Computed values

Task: estimate the DFT (r2SCAN) result for Th₂AcP₃ (Immm).
Answer: density 8.04 g/cm³, energy above competing phases 30 meV/atom, cohesive energy 5.98 eV/atom and states at Fermi level 0.45 per eV per atom

Task: estimate the DFT (r2SCAN) result for Co₃Fe₃Si₂ (Pn3̄m).
Answer: formation energy -0.4 eV/atom

Q: What does r2SCAN+U give for Mn₃Na₂O₇ (P1̄)?
A: The density is 3.91 g/cm³ and the energy above competing phases is -57 meV/atom.

Task: estimate the the study of adsorption in HSE06+D4 (starting from r2SCAN+rVV10's structures) result for a (110)-oriented surface of HgAg₂GeTe₄ (I4̄).
Answer: adsorption energy of O by HSE06+D4 1.64 eV, adsorption energy of S by HSE06+D4 0.37 eV and adsorption energy of O less that of S by HSE06+D4 1.27 eV

Task: estimate the DFT (r2SCAN) result for Nb₄Hf₂Ba₄O₁₃ (I4/mmm).
Answer: calculated band gap 0.0 eV

Task: estimate the DFT (r2SCAN) result for a (101)-oriented surface of La₄O₄SeS₂ (Amm2) (alt. termination).
Answer: surface energy 0.8 J/m2

Task: estimate the GW (G0W0@r2SCAN) result for SnMg₃Li₂P₄ (I4̄2m) (start: r²SCAN).
Answer: calculated band gap 2.7 eV

Q: What does DFT (r2SCAN) give for TaUC₂ (Pnma)?
A: The volume is 13 Å³/atom.

Q: What does DFT (r2SCAN) give for a (120)-oriented surface of ordered In₀.₈Al₀.₂As (I4̄)?
A: The ionization potential is 5.2 eV.

Task: estimate the DFT (r2SCAN) result for ordered PbZr₀.₂Ti₀.₈O₃ (Cmm2).
Answer: bulk modulus 84 GPa

Q: What does hybrid DFT (HSE06) give for AlGaSe₃ (P31c)?
A: The calculated least direct gap is 2.28 eV.

Q: What does r2SCAN+rVV10 give for MgBi₉Lu₆Te₂₄ (R3m)?
A: The formation energy is -0.7 eV/atom.

Task: estimate the DFT (r2SCAN) result for AlZnON (Pca2₁).
Answer: formation energy -1.7 eV/atom

Task: estimate the DFT (r2SCAN) result for Mn₄GeBi (P4/nmm).
Answer: formation energy 0.0 eV/atom

Task: estimate the r2SCAN+D4 result for BiGeSe₂I (C2/m).
Answer: exfoliation energy 25.6 meV/Å²

Task: estimate the DFT (r2SCAN) result for a (101̄)-oriented surface of Nd₅NSe₄ (C2/m).
Answer: adsorption energy of whole NH3 in r2SCAN -0.85 eV

Q: What does DFT (r2SCAN) give for Hf₆BaRbN₉ (Imm2)?
A: The formation energy is -1.7 eV/atom.

Experimentally, CuSbS2 (chalcostibite, Pnma) has a density of 4.959 g/cm³ (natural mineral, specific gravity).
Task: estimate the DFT (r2SCAN) result for CuSbS2 (P3m1).
Answer: density 5.03 g/cm³ and cohesive energy 3.30 eV/atom

Q: What does DFT (r2SCAN) give for a (110)-oriented surface of CoFeSi₂ (Fm3̄m)?
A: The adsorption energy of whole H2 in r2SCAN is -0.13 eV.

Task: estimate the r2SCANh result for Ag32Po(SO4)8Te7 (R3).
Answer: calculated band gap 1.8 eV

Q: What does DFT (r2SCAN) give for ZrZnSi (Pnma)?
A: The formation energy is -0.6 eV/atom.

Measurements on Zr2Si (I4/mcm) find a density of 5.99 g/cm³.
Task: estimate the DFT (r2SCAN) result for dizirconium silicide (I4/mcm).
Answer: density 6.01 g/cm³, energy above competing phases -46 meV/atom, cohesive energy 6.18 eV/atom and states at Fermi level 0.44 per eV per atom

Task: estimate the DFT (r2SCAN) result for Al₂Fe₄Ta (R3̄m).
Answer: density 8.36 g/cm³, energy above competing phases 52 meV/atom, cohesive energy 5.04 eV/atom and states at Fermi level 0.45 per eV per atom

Q: What does DFT (r2SCAN) give for IrRu₃Pt₂Mg₂O₁₆ (Imm2)?
A: The volume is 11 Å³/atom.

Task: estimate the HSEsol result for Cs24Sn7As2Te23 (P1).
Answer: volume 45 Å³/atom

Task: estimate the HSE06 with spin-orbit coupling result for In4AsP3 (P63mc).
Answer: excess of the least direct gap over the band gap by HSE06 with spin-orbit coupling 0.00 eV and narrowing of HSE06's band gap by spin-orbit coupling 0.06 eV

Task: estimate the DFT (r2SCAN) result for Ta₃TiSi₂ (F222).
Answer: volume 16 Å³/atom

Task: estimate the r2SCAN+rVV10 result for HgCd3Zn2Te2Se4 (P-4m2).
Answer: volume 28 Å³/atom

Q: What does DFT (r2SCAN) give for the (10-12) surface of BaNb2O6 (P-31m)?
A: The surface energy is 0.7 J/m2.

Task: estimate the DFT (r2SCAN) result for hafnium diantimonide (C2/m).
Answer: density 9.48 g/cm³, energy above competing phases 136 meV/atom, cohesive energy 4.15 eV/atom and states at Fermi level 0.29 per eV per atom

Q: What does DFT-LDA give for Zn₂₄S₂₃ (Pm)?
A: The bulk modulus is 81 GPa.

Q: What does r2SCAN+U give for Ba₄Mn₃ThP₈O₃₂ (C2/m) (remark: the magnetic order is undecided)?
A: The largest atomic moment is 2.67 μB, the magnetisation is 0.05 T and the lead of parallel spins over the best other order is -3 meV per magnetic atom.